Simulation summary

compound, space group, case, theory, remark, result
Ar-doped Cu Σ5 (310)[001] symmetric tilt grain boundary (fcc), -, 1 solute atom per 0.81 nm², GGA-PBEsol, only its sign in r2SCAN was checked against measurements, Rice-Wang change in the work of separation per solute atom (negative if embrittling) (solute at its most stable site on either fracture surface) -4.23 eV
reaction Al(CH3)(Cp)* → Al(Cp)* + CH3* on Al-terminated Ni2Al3(10-11), -, -, harmonic transition-state theory on optB88-vdW//rev-vdW-DF2, "the same calculation in rev-vdW-DF2 missed its lab check on barriers; the barrier may be too low, as DFT didn't follow the whole path", "log10 of the forward rate constant in s⁻¹ (200 °C) 9.5; log10 of the forward rate constant in s⁻¹ (300 °C) 10.4; log10 of the forward rate constant in s⁻¹ (400 °C) 11.0; log10 of the backward rate constant in s⁻¹ (300 °C, per site at unit coverages) 5.7"
amorphous oxide of Ga and Zn in the atomic ratio 2:1, -, "O atom (neighbours Ga at 1.79 Å (which has 4 O), Ga at 1.82 Å (4 O), Zn at 2.10 Å (5 O); 3.01 Å from the defect) at an O vacancy (charge +2; the missing O was bonded to 3 Ga; nearest metals Ga at 2.0 Å, Ga at 2.5 Å, Ga at 3.1 Å, Ga at 3.5 Å and Ga at 3.5 Å)", HSE06 ΔSCF on r2SCAN geometries, "not checked against measurements; a learned potential made the glass; without the cell's charged background, about 0.2 eV higher per unit of positive charge", core-level O 1s binding-energy shift (relative to its element's mean in the defect-free film) -0.16 eV
reaction Si2H6* → 2 SiH3* on Si-terminated tetragonal WSi2(112) precovered with 14.5 Si per nm², -, lateral cell area: 1.24 nm², harmonic transition-state theory on rev-vdW-DF2, this method missed its lab check on clean surfaces' barriers; the layer rearranges into a lower form than its reference; the search may have missed a lower arrangement of the layer, log10 of the reaction probability per collision from the gas (300 °C) -7.0
"layered hexagonal AlN co-doped with 16.7 cat% Ca and 16.7 cat% Ge, held flat", -, "stress-free, Al32Ca8Ge8N48 SQS supercell, one configuration", r2SCAN+rVV10, -, mean Bader charge of Al 2.50 e; mean Bader charge of Ca 1.40 e; mean Bader charge of Ge 2.05 e; mean Bader charge of N -2.25 e
antipolar orthorhombic (Pbca) Hf0.75Zr0.25O2 with Sc on 12.5% of the cation sites and compensating vacancies on 3.12% of the O sites, -, "stress-free, one quasi-random Hf21Zr7Sc4O62 cell", r2SCAN+rVV10, not checked against measurements, shortest edge of the pseudocubic cell 5.013 Å; middle edge of the pseudocubic cell 5.085 Å; longest edge of the pseudocubic cell 5.194 Å
diamond-cubic germanium, -, "C_Ge–V_Ge pair, measured cell parameters, net charge -1, electron spin 1/2, defect symmetry close to Cs", HSE, sensitive to the k-mesh, net spin on all the C atoms 0.62 electrons; net spin on all the Ge atoms 0.38 electrons
diamond cubic silicon, No. 227, "Al_Si–Te_Si pair, total magnetic moment 0 μB for q = +1 and 1 μB for q = 0", DD-r2SCAN, "depends on the cell's size; such barriers missed their lab check, and real ones can be far lower", Marcus capture barrier (electron capture at charge +1) 0.08 eV
8-formula-unit BaTiO3 perovskite supercell with 4 Na substituted for Ba and 4 Nb for Ti, -, "one SQS realization, cell and ions fully relaxed at 0 GPa, Cc, axes a_pc ≤ b_pc ≤ c_pc", GGA-PBEsol, "the same calculation in r2SCAN+rVV10 missed its lab check; the cell is polar, so this may be a frozen ferroelectric's response", soft-mode frequency along a 82 cm-1; soft-mode frequency along b 85 cm-1; soft-mode frequency along c 85 cm-1; soft-mode share of the ionic permittivity along a 0.30; soft-mode share of the ionic permittivity along b 0.16; soft-mode share of the ionic permittivity along c 0.16
amorphous In-Ga-Zn oxide (In:Ga:Zn = 1:4:1), -, "Ga atom (neighbours O at 1.81, 1.85 and 1.93 Å; H at 1.57 Å; nearest metal Ga at 3.08 Å; 1.57 Å from the defect) at an O vacancy holding one H (charge -1; as H on metal; the missing O was bonded to 2 Ga and 1 Zn; nearest metals Zn at 1.6 Å, Ga at 1.7 Å, Ga at 1.9 Å, Ga at 3.2 Å and Ga at 3.2 Å)", r2SCAN ΔSCF, "not checked against measurements; a learned potential made the glass; metals trap two of the electrons, and in HSE06 such forms are almost never as stable as charge +1; without the cell's charged background, about 0.2 eV higher per unit of positive charge", core-level Ga 2p binding-energy shift (relative to its element's mean in the defect-free film) -0.38 eV
rutile tin dioxide, No. 136, "N_O–Zn_Sn pair, charge 0, spin 1/2, about C1 symmetry, nucleus: Zn with 5 O at 1.92 to 2.22 Å, part of the defect, 2.46 Å from the atom with the most spin", DD-PBE0 on HSE06 geometries, the isotropic part lacks core polarization, isotropic ⁶⁷Zn hyperfine coupling a -10.5 MHz; axial ⁶⁷Zn hyperfine coupling b (A∥ = a + 2b) -1.87 MHz
Ge-Ge bond cleavage in GeH2(GeH3)-GeH3 (a cluster model of germanium) by OH⁻ in aqueous solution, -, "no explicit water beyond the model, etchant concentration 1 mol·L⁻¹, associative mechanism", ωB97M-V/C-PCM//B3LYP-D4, this method missed its lab check; with so few waters the barrier may be far off; ωB97M-V's barriers for Ge and SiGe are far above those from measured etch rates, "Gibbs energy barrier at 25 °C (largest rise from the reactants or any minimum reached first) 50.7 kJ/mol; log10 of the Eyring rate per bond in s⁻¹ (25 °C, 1 mol/L of etchant) 3.9"
N diffusion along the coincidence interface of Ru(0001) with Ta-terminated WC-type TaN(0001), -, "surface cell ratio 16:13, misorientation 13.9°, ε1 = 2.2% and ε2 = 2.2% in TaN", RPBE, the same calculation in r2SCAN missed its lab check; an idealized interface, migration barrier of the interstitial N (along [2-1-10]) 2.19 eV; migration barrier of the interstitial N (along [01-10]) 2.19 eV
ditantalum nitride (Ta2N), No. 164, "free-standing wire, 0.82 nm across and running along [10-10],, wire stoichiometry Ta14N7, 21 atoms in the 1D unit cell, temperature 300 K, axial current flow", RPBE on rescaled r2SCAN geometries, not checked against measurements; another spin state competes, ballistic conductance 1.91 G₀; ballistic conductance per cross-sectional area 0.276 ×10¹⁵ S/m²; ratio to the bulk's ballistic conductance per area 0.404; ratio to the bulk's conductivity (at the same constant relaxation time) 0.0937; share of the ballistic conductance in the majority spin channel 50 %
"trimethylsilylated α-cristobalite SiO2(101) (2.4 OSiMe3/nm², 2.4 OH/nm²)", -, "surface C atom (bonded to 3 H, and to C of the adsorbate; 1.3 Å below the adsorbate-free surface's top heavy atom) beside reacted C2H2 (turned into C3H5 (with CH3 from the slab, on Si)), surface coverage 0.61 nm⁻²", r2SCAN on r2SCAN+rVV10 geometries, one of several forms of this termination; other products may be lower, "Bader charge of C (ground state) -0.02 e; Bader charge of C (with the core hole, counting its charge) -1.15 e"
Ni(111) (clean surface), -, "ordered monolayer of the phosphonic acid C10H6F17O3P (R-PO(OH)2 → RPO3H* + ½ H2, R = 1H,1H,2H,2H-perfluorodecyl), 2.75 × 10¹⁴ molecules/cm², 1 per cell", optB88-vdW on rev-vdW-DF2 geometries, not checked against measurements; uncertain by about 0.2 μB, change in the ferromagnetic slab's spin moment on coating 0.0 μB per molecule
reaction Mo(PhMe)2(g) + 20 CH3CH(CH3)OH(g) → Mo(s) + 20 CH3C(CH3)O(g) + 14 CH4(g), -, -, ωB97M(2) with measured sublimation enthalpies, the same calculation in ωB97M-V missed its lab check, reaction enthalpy at 298 K -1.41 eV
5-fold site on the FeF3(01-12) surface, -, "reaction Fe* + F* + CH4(g) → Fe(CH3)* + HF(g) at a top Fe atom (originally bonded to 5 F), A = 1.33 nm² per surface cell", rev-vdW-DF2//r2SCAN+rVV10, not checked against measurements; its electronic state is in doubt, reaction energy of the ligand's uptake 1.04 eV
"4H-SiC(000-1), otherwise H-terminated", -, "reaction SiF4(g) → SiF3* + F* (dissociative adsorption) at two neighbouring top atoms (bare C and bare C), lateral cell area of 0.98 nm²", RPBE//r2SCAN+rVV10, r2SCAN+rVV10 missed its lab check on barriers; a barrierless path may exist; a lower path may exist; its electronic state is in doubt, activation barrier (from the adsorbed state) 0.66 eV; transition-state energy (relative to the separated reactants) 0.82 eV; reverse barrier 1.96 eV; overall barrier (largest rise from any state to a later one) 0.82 eV
rupture of the silicon–carbon bond of the low-k organosilicate model compound Si(OH)2F-CH3 by the combined action of HF and H3O⁺ in an aqueous medium, -, "associative mechanism, 3 additional explicit waters, preformed etchant complex at 1 mol/L", LC-ωPBE-D3(BJ)/SMD//B3LYP-D4, this method missed its lab check, "Gibbs energy barrier at 25 °C (largest rise from the reactants or any minimum reached first) 154.4 kJ/mol; log10 of the Eyring rate per bond in s⁻¹ (25 °C, 1 mol/L of preassociated etchant) -14.2"
Zn2SnO4, P4122, Gd on Sn's site, DD-RSH-CAM, a charge may not be stable; this method missed its lab check on levels, emission width at 300 K (electron capture at charge 0) 0.72 eV
germanium telluride (GeTe), No. 160, "polar rhombohedral structure, in uniaxial strain normal to (11-20), lateral lattice held", r²SCAN, -, longitudinal modulus (at small strain) 92 GPa
amorphous oxide of Ga and Zn in the atomic ratio 5:1, -, "Ga atom (bonded to 4 O; 3.28 Å from the defect) at an O vacancy (charge +2; the missing O was bonded to 3 Ga; nearest metals Ga at 1.8 Å, Ga at 1.9 Å, Ga at 2.6 Å, Ga at 3.2 Å and Ga at 3.3 Å)", r²SCAN, "such values missed their lab check; a learned potential made the glass; includes a lasting rearrangement of the glass; the sign means little, as η is near 1", quadrupole coupling C_Q of ⁷¹Ga 14.6 MHz; field-gradient asymmetry η 0.95
CH3N(CH2)CH2CH(CH3)O adsorbed on Al/Cu-terminated θ-CuAl2(101), -, -, r2SCAN+rVV10//rev-vdW-DF2, the same calculation in rev-vdW-DF2 missed its lab check; the surface itself rearranges, "formation energy (against CH4(g), NH3(g), H2O(g) and H2(g)) 3.64 eV"
adsorbed Mo(PF3) on the Mo–Si-terminated t-MoSi2(110) surface (t = tetragonal), -, -, rev-vdW-DF2, a ligand is bound by another atom than usual, net Bader charge on the adsorbate -0.29 e; work function change on adsorption (one adsorbate per 1.25 nm²) 0.01 eV; highest harmonic wavenumber of the adsorbate 785 cm-1
wurtzite ZnO, P63mc, "Cu on Zn's site next to Mg on Zn's site, charge 0, spin 1/2, about C1 symmetry, nucleus: Cu with 4 O at 1.89 to 2.04 Å, part of the defect and with the most spin", PBEsol on HSE06 geometries, -, net spin on the atom (in its Voronoi cell) 0.586 electrons
Zr at the Σ11 (113)[1-10] symmetric tilt grain boundary in fcc Rh, -, "substituting for Rh 1.3 Å from the boundary plane, one solute atom per 0.84 nm²", r²SCAN, this method missed its lab check, segregation energy from a substitutional site in bulk Rh (negative if bound) -0.16 eV
HfO2-on-silicon system with (001) substrate orientation, -, Hf atom (bonded to 6 O at 2.06 to 2.42 Å; 2.1 Å from the defect's centre; 6.8 Å into the amorphous HfO2 from the interface) at an O vacancy (charge 0; 5.3 Å into the amorphous HfO2 from the interface) in a stack, PBEsol ΔSCF on HSE06 geometries, atoms' shifts narrowly missed their lab check; one small model of the interface; the frozen core made Hf's shifts 21% too large in test molecules, core-level Hf 4f binding-energy shift (relative to the same atom without the defect) -0.39 eV; initial-state part of the Hf 4f shift (relative to the same atom without the defect) 0.06 eV; final-state (screening) part of the Hf 4f shift (relative to the same atom without the defect) -0.45 eV
"monoclinic HfO2(001) after amination, bearing bridging NH2 at 3.8 nm⁻² and bridging OH at 3.8 nm⁻²", -, "band of the wag of NH2 bonded to two Hf (mixed with the twist of NH2 bonded to two Hf; 2 modes per cell) at the reacting site before the step N-H* + MoO2Cl2 → N-MoO2Cl* + HCl, A_cell = 1.1 nm²", r2SCAN+rVV10, such values missed their lab check in r2SCAN+rVV10, harmonic wavenumber (intensity-weighted mean) 728 cm-1; harmonic wavenumber with D in place of H 563 cm-1
zinc-blende GaSb, F-43m, "interstitial Cu, charge +1, no free-carrier scattering, 1e20 defects/cm³", r2SCAN + T-matrix and Boltzmann transport, this method missed its lab check on dopants that give free carriers; the defect's scattering is probably a little low, mean phonon-defect scattering rate from the force-constant change alone (0.5 THz) 0.013 ns⁻¹; mean phonon-defect scattering rate from the force-constant change alone (1 THz) 0.45 ns⁻¹; mean phonon-defect scattering rate from the force-constant change alone (1.5 THz) 15 ns⁻¹; mean phonon-defect scattering rate from the force-constant change alone (2 THz) 25 ns⁻¹; mean phonon-defect scattering rate from the force-constant change alone (3 THz) 13 ns⁻¹
the reaction H2O2* → OOH* + H* on Ir(111) precovered with 7.8 CO per nm², -, 1.03 nm² cell, optB88-vdW//rev-vdW-DF2, "not checked against measurements; the layer rearranges into a higher form than its reference, and a lower one may exist; an adsorbed state may be short-lived", reaction energy (each species adsorbed separately) 0.14 eV
solid Cd(C8H18O4)(hfac)2 (C8H18O4 has SMILES COCCOCCOCCOC), -, "Pna2_1 molecular solid, Z = 4", r2SCAN-D4//rev-vdW-DF2, "the same calculation in rev-vdW-DF2 missed its lab check on differences between like compounds; melting and decomposition are ignored; this method overstates metal-organics' vapor pressures, on average over tenfold; a very soft mode may overstate the entropy and pressure", log10 of the vapor pressure in Pa (25 °C) -2.6; log10 of the vapor pressure in Pa (75 °C) 0.5; log10 of the vapor pressure in Pa (125 °C) 2.8; log10 of the vapor pressure in Pa (175 °C) 4.5; sublimation temperature at a vapor pressure of 1 Torr 383 K